Task: estimate the r²SCAN result for La21Mo8C12Bi7 in Fm-3m.
Answer: nearest neighbours (Mo–C) 2.09 Å, nearest neighbours (La–C) 2.55 Å and nearest neighbours (La–Bi) 3.44 Å